Cd3SnS3Se (R3m, no. 160); PET-OMAD-S (machine-learned potential); volume per atom: 21.3 Å³/atom
SnGe (P-6m2); TPSS; theoretical band gap: 0.00 eV